DFT results

Compound; Space group; Method; Remark; Magnetic moment [μB/atom]
Sc2Mo3O12; R-3c, #167; r²SCAN; -; 0.0
Sc4NbP5; I4/mmm; r²SCAN; -; 0.0
Li6NbTe4I3; R3, #146; r²SCAN; -; 0.0
Ti3SiC3; P63mc, #186; r²SCAN; -; 0.0
Zr2OsPtSb2; I-42d; r²SCAN; -; 0.0
NaScS2; R-3m; r²SCAN; -; 0.0
CuAl3As2Te2; P-4m2, #115; r²SCAN; -; 0.0
Li3MgZrNb3W4O24; P2, #3; r²SCAN; -; 0.0
PtBe; P213; r²SCAN; -; 0.0
BeTi2O3; P-62m, #189; r2SCAN+U; the magnetic order is undecided; 0.0
LaNb3O8; Pmma, #51; r²SCAN; -; 0.0
Cs7Cu7O12(O2)2; Cmcm, #63; r2SCAN+U; -; 0.0